Relaxed structures from a DFT study of these cases:
- a single Mo adatom on Si(100)-(2×1), with one H on each dimer atom
- a 2-atom Mo cluster on Si(100)-(2×1), with one H on each dimer atom
- a 3-atom Mo cluster on Si(100)-(2×1), with one H on each dimer atom

They can include metastable forms and reference structures, such as a clean host or a free molecule. Learned potentials proposed many of the starting structures, and made any amorphous part.

A slab (H24MoSi56), relaxed in r2SCAN+rVV10 with the first 32 atoms held:
81
Lattice="10.8715 0 0 0 10.8715 0 0 0 28.8" pbc="T T F"
H 0.804 0.807 2.006
H 6.238 0.805 2
H 1.911 1.913 2.006
H 7.349 1.916 2
H 3.522 3.525 2.006
H 8.956 3.523 2
H 4.629 4.631 2.006
H 10.066 4.633 2
H 0.802 6.241 2
H 6.24 6.243 2.006
H 7.347 7.349 2.006
H 1.913 7.351 2
H 3.52 8.959 2
H 8.958 8.961 2.006
H 4.631 10.069 2
H 10.064 10.067 2.006
Si -0.001 0.001 2.928
Si 5.434 0.001 2.928
Si 2.716 2.719 2.928
Si 8.152 2.719 2.928
Si -0.001 5.437 2.928
Si 5.434 5.437 2.928
Si 2.716 8.155 2.928
Si 8.152 8.155 2.928
Si 4.076 1.36 4.287
Si 9.511 1.36 4.287
Si 1.358 4.078 4.287
Si 6.793 4.078 4.287
Si 4.076 6.796 4.287
Si 9.511 6.796 4.287
Si 1.358 9.514 4.287
Si 6.793 9.514 4.287
Si 8.121 0.016 5.647
Si 5.466 2.704 5.647
Si 10.845 2.744 5.641
Si 8.187 5.402 5.639
Si 2.702 5.468 5.647
Si 0.014 8.124 5.647
Si 5.4 8.19 5.639
Si 2.742 10.847 5.641
Si 1.358 1.36 6.903
Si 4.056 4.058 6.946
Si 6.793 6.796 6.853
Si 9.531 9.534 6.945
Si 6.793 1.36 7.068
Si 9.516 4.074 7.084
Si 1.358 6.796 7.068
Si 4.071 9.518 7.084
Si 0.017 0.02 8.245
Si 2.698 2.7 8.245
Si 5.421 5.424 8.252
Si 8.166 8.167 8.252
Si 5.433 0.018 8.463
Si 8.154 2.702 8.462
Si 0.016 5.435 8.462
Si 2.7 8.156 8.463
Mo 6.794 6.796 9.555
Si 9.587 1.284 9.717
Si 4 1.436 9.717
Si 1.434 4.002 9.717
Si 1.282 9.589 9.717
Si 6.839 4.09 9.842
Si 4.087 6.842 9.843
Si 9.5 6.75 9.842
Si 6.748 9.502 9.842
Si 2.211 0.506 10.94
Si 0.504 2.214 10.94
Si 4.923 3.228 10.935
Si 3.226 4.925 10.935
Si 10.361 8.666 10.935
Si 8.664 10.363 10.935
Si 8.006 5.583 11.192
Si 5.581 8.009 11.193
H 2.588 0.129 12.334
H 0.127 2.591 12.334
H 5.248 2.838 12.34
H 2.836 5.249 12.34
H 10.752 8.341 12.34
H 8.339 10.753 12.34
H 8.236 5.351 12.645
H 5.352 8.24 12.645

A slab (H24MoSi56), relaxed in PBEsol with the first 32 atoms held:
81
Lattice="10.8715 0 0 0 10.8715 0 0 0 28.8" pbc="T T F"
H 0.804 0.807 2.006
H 6.238 0.805 2
H 1.911 1.913 2.006
H 7.349 1.916 2
H 3.522 3.525 2.006
H 8.956 3.523 2
H 4.629 4.631 2.006
H 10.066 4.633 2
H 0.802 6.241 2
H 6.24 6.243 2.006
H 7.347 7.349 2.006
H 1.913 7.351 2
H 3.52 8.959 2
H 8.958 8.961 2.006
H 4.631 10.069 2
H 10.064 10.067 2.006
Si -0.001 0.001 2.928
Si 5.434 0.001 2.928
Si 2.716 2.719 2.928
Si 8.152 2.719 2.928
Si -0.001 5.437 2.928
Si 5.434 5.437 2.928
Si 2.716 8.155 2.928
Si 8.152 8.155 2.928
Si 4.076 1.36 4.287
Si 9.511 1.36 4.287
Si 1.358 4.078 4.287
Si 6.793 4.078 4.287
Si 4.076 6.796 4.287
Si 9.511 6.796 4.287
Si 1.358 9.514 4.287
Si 6.793 9.514 4.287
Si 8.118 0.019 5.643
Si 5.468 2.701 5.643
Si 10.843 2.746 5.637
Si 8.189 5.4 5.635
Si 2.699 5.471 5.643
Si 0.016 8.121 5.643
Si 5.398 8.191 5.635
Si 2.744 10.846 5.638
Si 6.793 6.795 6.847
Si 1.357 1.36 6.892
Si 4.048 4.05 6.934
Si 9.539 9.541 6.934
Si 6.793 1.36 7.066
Si 9.515 4.074 7.077
Si 1.357 6.796 7.066
Si 4.072 9.518 7.078
Si 0.021 0.024 8.239
Si 2.694 2.696 8.239
Si 5.412 5.414 8.235
Si 8.175 8.177 8.235
Si 5.434 0.013 8.453
Si 8.153 2.708 8.453
Si 0.01 5.436 8.453
Si 2.705 8.155 8.453
Mo 6.793 6.796 9.525
Si 9.584 1.288 9.704
Si 4.003 1.433 9.704
Si 1.43 4.005 9.704
Si 1.285 9.587 9.704
Si 6.839 4.104 9.823
Si 9.485 6.75 9.823
Si 4.102 6.842 9.823
Si 6.747 9.488 9.823
Si 2.208 0.51 10.918
Si 0.508 2.21 10.918
Si 4.921 3.236 10.903
Si 3.233 4.924 10.903
Si 10.353 8.668 10.903
Si 8.665 10.356 10.903
Si 7.986 5.603 11.188
Si 5.6 7.989 11.188
H 2.581 0.137 12.327
H 0.134 2.583 12.327
H 5.249 2.854 12.322
H 2.851 5.251 12.322
H 10.736 8.34 12.322
H 8.338 10.738 12.323
H 8.211 5.378 12.654
H 5.376 8.213 12.654

A slab (H24MoSi56), relaxed in rev-vdW-DF2 with the first 32 atoms held:
81
Lattice="10.8715 0 0 0 10.8715 0 0 0 28.8" pbc="T T F"
H 0.804 0.807 2.006
H 6.238 0.805 2
H 1.911 1.913 2.006
H 7.349 1.916 2
H 3.522 3.525 2.006
H 8.956 3.523 2
H 4.629 4.631 2.006
H 10.066 4.633 2
H 0.802 6.241 2
H 6.24 6.243 2.006
H 7.347 7.349 2.006
H 1.913 7.351 2
H 3.52 8.959 2
H 8.958 8.961 2.006
H 4.631 10.069 2
H 10.064 10.067 2.006
Si -0.001 0.001 2.928
Si 5.434 0.001 2.928
Si 2.716 2.719 2.928
Si 8.152 2.719 2.928
Si -0.001 5.437 2.928
Si 5.434 5.437 2.928
Si 2.716 8.155 2.928
Si 8.152 8.155 2.928
Si 4.076 1.36 4.287
Si 9.511 1.36 4.287
Si 1.358 4.078 4.287
Si 6.793 4.078 4.287
Si 4.076 6.796 4.287
Si 9.511 6.796 4.287
Si 1.358 9.514 4.287
Si 6.793 9.514 4.287
Si 8.121 0.016 5.656
Si 5.466 2.704 5.656
Si 10.845 2.744 5.652
Si 8.187 5.402 5.65
Si 2.702 5.468 5.656
Si 0.013 8.123 5.656
Si 5.4 8.189 5.65
Si 2.742 10.848 5.652
Si 1.357 1.36 6.923
Si 6.793 6.795 6.877
Si 4.051 4.053 6.963
Si 9.536 9.539 6.963
Si 6.793 1.36 7.084
Si 9.515 4.074 7.102
Si 1.357 6.796 7.084
Si 4.072 9.517 7.102
Si 0.019 0.021 8.278
Si 2.696 2.699 8.278
Si 5.415 5.418 8.279
Si 8.172 8.174 8.279
Si 5.434 0.018 8.486
Si 8.153 2.703 8.486
Si 0.015 5.436 8.486
Si 2.7 8.155 8.486
Mo 6.793 6.796 9.588
Si 9.584 1.286 9.755
Si 4.003 1.434 9.755
Si 1.432 4.006 9.755
Si 1.283 9.586 9.755
Si 6.842 4.085 9.881
Si 9.504 6.747 9.881
Si 4.083 6.845 9.881
Si 6.745 9.507 9.881
Si 2.214 0.504 10.986
Si 0.501 2.216 10.986
Si 4.925 3.227 10.984
Si 3.224 4.928 10.984
Si 10.363 8.664 10.984
Si 8.662 10.365 10.984
Si 8.008 5.581 11.241
Si 5.578 8.011 11.241
H 2.596 0.121 12.388
H 0.119 2.599 12.388
H 5.255 2.828 12.396
H 2.825 5.258 12.396
H 10.761 8.334 12.396
H 8.332 10.764 12.396
H 8.23 5.36 12.707
H 5.357 8.232 12.708

A slab (H24Mo2Si56, net moment 2 μB), relaxed in r2SCAN+rVV10 with the first 32 atoms held:
82
Lattice="10.8715 0 0 0 10.8715 0 0 0 28.8" pbc="T T F"
H 0.804 0.807 2.006
H 6.238 0.805 2
H 1.911 1.913 2.006
H 7.349 1.916 2
H 3.522 3.525 2.006
H 8.956 3.523 2
H 4.629 4.631 2.006
H 10.066 4.633 2
H 0.802 6.241 2
H 6.24 6.243 2.006
H 7.347 7.349 2.006
H 1.913 7.351 2
H 3.52 8.959 2
H 8.958 8.961 2.006
H 4.631 10.069 2
H 10.064 10.067 2.006
Si -0.001 0.001 2.928
Si 5.434 0.001 2.928
Si 2.716 2.719 2.928
Si 8.152 2.719 2.928
Si -0.001 5.437 2.928
Si 5.434 5.437 2.928
Si 2.716 8.155 2.928
Si 8.152 8.155 2.928
Si 4.076 1.36 4.287
Si 9.511 1.36 4.287
Si 1.358 4.078 4.287
Si 6.793 4.078 4.287
Si 4.076 6.796 4.287
Si 9.511 6.796 4.287
Si 1.358 9.514 4.287
Si 6.793 9.514 4.287
Si 10.86 2.722 5.613
Si 2.709 5.442 5.648
Si 8.157 5.419 5.647
Si 0.01 8.151 5.64
Si 5.342 8.251 5.607
Si 8.159 10.864 5.649
Si 2.723 0 5.657
Si 5.467 2.702 5.652
Si 6.724 6.874 6.805
Si 1.356 1.383 6.957
Si 4.098 4.082 6.957
Si 1.383 6.827 7.038
Si 9.5 9.481 6.987
Si 6.818 1.334 7.054
Si 9.545 3.986 7.061
Si 4.059 9.548 7.11
Si 5.443 5.515 8.236
Si 10.654 5.652 8.248
Si 2.73 2.728 8.291
Si 8.08 8.141 8.287
Si 0.021 10.86 8.265
Si 5.467 0.029 8.475
Si 8.185 2.643 8.481
Si 2.718 8.135 8.473
Mo 8.161 5.733 8.589
Si 4.039 1.425 9.724
Si 6.747 4.091 9.705
Si 1.28 9.516 9.716
Si 6.864 9.498 9.741
Mo 10.031 3.956 9.808
Si 4.158 6.755 9.751
Si 9.702 1.227 9.862
Si 1.559 3.908 9.957
Si 9.671 6.353 10.564
Si 2.311 0.372 10.935
Si 4.977 3.22 10.961
Si 3.325 4.96 11.048
Si 5.791 7.867 11.019
Si 10.415 8.565 11.03
Si 8.698 10.287 10.995
Si 7.451 6.199 11.098
Si 0.649 2.059 11.188
H 7.181 5.201 12.184
H 5.469 2.831 12.315
H 5.266 8.348 12.331
H 2.736 10.831 12.306
H 0.03 8.563 12.446
H 8.316 10.62 12.4
H 3.013 5.351 12.454
H 0.295 2.22 12.627

A slab (H24Mo2Si56), relaxed in r2SCAN+rVV10 with the first 32 atoms held:
82
Lattice="10.8715 0 0 0 10.8715 0 0 0 28.8" pbc="T T F"
H 0.804 0.807 2.006
H 6.238 0.805 2
H 1.911 1.913 2.006
H 7.349 1.916 2
H 3.522 3.525 2.006
H 8.956 3.523 2
H 4.629 4.631 2.006
H 10.066 4.633 2
H 0.802 6.241 2
H 6.24 6.243 2.006
H 7.347 7.349 2.006
H 1.913 7.351 2
H 3.52 8.959 2
H 8.958 8.961 2.006
H 4.631 10.069 2
H 10.064 10.067 2.006
Si -0.001 0.001 2.928
Si 5.434 0.001 2.928
Si 2.716 2.719 2.928
Si 8.152 2.719 2.928
Si -0.001 5.437 2.928
Si 5.434 5.437 2.928
Si 2.716 8.155 2.928
Si 8.152 8.155 2.928
Si 4.076 1.36 4.287
Si 9.511 1.36 4.287
Si 1.358 4.078 4.287
Si 6.793 4.078 4.287
Si 4.076 6.796 4.287
Si 9.511 6.796 4.287
Si 1.358 9.514 4.287
Si 6.793 9.514 4.287
Si 8.136 0.024 5.648
Si 5.454 2.715 5.626
Si 2.697 5.455 5.65
Si 0.005 8.137 5.628
Si 5.412 8.175 5.62
Si 10.857 2.733 5.658
Si 8.175 5.413 5.669
Si 2.752 10.834 5.654
Si 1.376 1.346 6.933
Si 4.054 4.042 6.94
Si 6.782 6.833 6.907
Si 9.556 9.547 6.939
Si 6.841 1.44 7.043
Si 1.298 6.767 7.047
Si 9.521 4.079 7.094
Si 4.122 9.484 7.058
Si 5.367 5.45 8.239
Si 8.115 8.274 8.227
Si 5.544 0.021 8.32
Si 2.743 2.659 8.286
Si 0.047 10.866 8.288
Si 2.65 8.115 8.365
Si 8.164 2.754 8.513
Si 10.843 5.442 8.511
Si 1.426 3.969 9.742
Mo 6.545 7.054 9.679
Si 9.597 1.283 9.755
Si 4.077 1.356 9.764
Si 6.749 4.183 9.827
Si 3.996 6.718 9.771
Si 9.39 6.853 9.817
Mo 4.291 9.322 9.791
Si 1.31 9.525 9.781
Si 6.814 9.544 9.84
Si 0.558 2.148 10.946
Si 2.294 0.421 11.02
Si 4.912 3.216 10.982
Si 3.173 4.893 11.014
Si 10.329 8.687 10.992
Si 8.646 10.41 11.019
Si 7.823 5.774 11.217
Si 5.248 7.973 11.518
H 0.217 2.505 12.356
H 5.297 2.884 12.388
H 2.775 5.193 12.423
H 10.669 8.291 12.392
H 8.351 10.809 12.429
H 2.552 0.171 12.466
H 8.192 5.393 12.604
H 5.022 7.448 12.908

A slab (H24Mo2Si56), relaxed in PBEsol with the first 32 atoms held:
82
Lattice="10.8715 0 0 0 10.8715 0 0 0 28.8" pbc="T T F"
H 0.804 0.807 2.006
H 6.238 0.805 2
H 1.911 1.913 2.006
H 7.349 1.916 2
H 3.522 3.525 2.006
H 8.956 3.523 2
H 4.629 4.631 2.006
H 10.066 4.633 2
H 0.802 6.241 2
H 6.24 6.243 2.006
H 7.347 7.349 2.006
H 1.913 7.351 2
H 3.52 8.959 2
H 8.958 8.961 2.006
H 4.631 10.069 2
H 10.064 10.067 2.006
Si -0.001 0.001 2.928
Si 5.434 0.001 2.928
Si 2.716 2.719 2.928
Si 8.152 2.719 2.928
Si -0.001 5.437 2.928
Si 5.434 5.437 2.928
Si 2.716 8.155 2.928
Si 8.152 8.155 2.928
Si 4.076 1.36 4.287
Si 9.511 1.36 4.287
Si 1.358 4.078 4.287
Si 6.793 4.078 4.287
Si 4.076 6.796 4.287
Si 9.511 6.796 4.287
Si 1.358 9.514 4.287
Si 6.793 9.514 4.287
Si 8.134 0.026 5.645
Si 5.456 2.713 5.622
Si 2.694 5.457 5.645
Si 0.004 8.136 5.623
Si 5.413 8.173 5.616
Si 10.859 2.731 5.653
Si 8.177 5.412 5.666
Si 2.759 10.829 5.651
Si 1.379 1.344 6.923
Si 4.042 4.032 6.928
Si 6.788 6.837 6.902
Si 9.565 9.557 6.93
Si 6.855 1.453 7.038
Si 1.285 6.756 7.039
Si 9.527 4.078 7.084
Si 4.13 9.483 7.056
Si 5.357 5.447 8.211
Si 8.105 8.306 8.214
Si 5.568 0.016 8.295
Si 2.743 2.648 8.284
Si 2.645 8.108 8.333
Si 0.059 10.866 8.286
Si 8.175 2.765 8.511
Si 10.832 5.438 8.51
Mo 6.545 7.051 9.632
Si 4.096 1.336 9.733
Si 9.604 1.283 9.745
Si 1.424 3.963 9.73
Si 3.996 6.73 9.749
Si 6.751 4.204 9.809
Si 9.366 6.854 9.799
Mo 4.275 9.34 9.761
Si 1.325 9.51 9.759
Si 6.792 9.536 9.859
Si 0.592 2.115 10.923
Si 4.911 3.217 10.941
Si 2.325 0.392 10.999
Si 3.182 4.89 10.982
Si 10.324 8.688 10.957
Si 8.65 10.406 10.996
Si 7.795 5.802 11.21
Si 5.251 7.964 11.475
H 0.265 2.459 12.353
H 5.298 2.902 12.362
H 2.801 5.187 12.409
H 10.65 8.288 12.373
H 8.37 10.797 12.425
H 2.569 0.158 12.463
H 8.123 5.453 12.628
H 5.028 7.442 12.881

A slab (H24Mo2Si56), relaxed in rev-vdW-DF2 with the first 32 atoms held:
82
Lattice="10.8715 0 0 0 10.8715 0 0 0 28.8" pbc="T T F"
H 0.804 0.807 2.006
H 6.238 0.805 2
H 1.911 1.913 2.006
H 7.349 1.916 2
H 3.522 3.525 2.006
H 8.956 3.523 2
H 4.629 4.631 2.006
H 10.066 4.633 2
H 0.802 6.241 2
H 6.24 6.243 2.006
H 7.347 7.349 2.006
H 1.913 7.351 2
H 3.52 8.959 2
H 8.958 8.961 2.006
H 4.631 10.069 2
H 10.064 10.067 2.006
Si -0.001 0.001 2.928
Si 5.434 0.001 2.928
Si 2.716 2.719 2.928
Si 8.152 2.719 2.928
Si -0.001 5.437 2.928
Si 5.434 5.437 2.928
Si 2.716 8.155 2.928
Si 8.152 8.155 2.928
Si 4.076 1.36 4.287
Si 9.511 1.36 4.287
Si 1.358 4.078 4.287
Si 6.793 4.078 4.287
Si 4.076 6.796 4.287
Si 9.511 6.796 4.287
Si 1.358 9.514 4.287
Si 6.793 9.514 4.287
Si 5.452 2.716 5.635
Si 0.005 8.137 5.636
Si 5.414 8.174 5.629
Si 8.137 0.023 5.657
Si 10.858 2.733 5.669
Si 8.173 5.415 5.68
Si 2.697 5.455 5.66
Si 2.751 10.836 5.664
Si 6.78 6.836 6.933
Si 1.376 1.348 6.955
Si 4.05 4.039 6.961
Si 9.561 9.55 6.958
Si 6.846 1.446 7.056
Si 9.521 4.081 7.111
Si 1.294 6.763 7.063
Si 4.123 9.483 7.073
Si 5.543 0.029 8.337
Si 2.741 2.659 8.321
Si 5.365 5.448 8.268
Si 8.118 8.278 8.257
Si 0.05 10.868 8.322
Si 2.648 8.116 8.383
Si 8.164 2.758 8.539
Si 10.84 5.443 8.54
Mo 6.535 7.066 9.725
Si 9.597 1.288 9.793
Si 4.082 1.353 9.801
Si 1.423 3.973 9.783
Si 3.987 6.72 9.809
Mo 4.294 9.321 9.828
Si 1.315 9.523 9.818
Si 6.748 4.184 9.867
Si 9.388 6.855 9.858
Si 6.818 9.56 9.874
Si 0.557 2.152 10.995
Si 4.913 3.215 11.031
Si 10.333 8.687 11.041
Si 2.299 0.417 11.068
Si 3.169 4.897 11.066
Si 8.647 10.419 11.068
Si 7.816 5.78 11.268
Si 5.243 7.985 11.585
H 0.207 2.514 12.414
H 5.306 2.876 12.444
H 10.678 8.283 12.449
H 2.557 0.162 12.523
H 2.766 5.208 12.481
H 8.336 10.823 12.485
H 8.187 5.393 12.663
H 5.005 7.435 12.975
